Simulation summary

formula & symmetry & functional & remark & magnetic moment per atom [μB per atom] \\
\hline
cubic ordered Sr3Ge0.75Si0.25O2 & I23 & DFT-r2SCAN & - & 0.0 \\
tetragonal Mo2FeO4 & I41/amd & r2SCAN+U & the magnetic order is undecided & 0.0 \\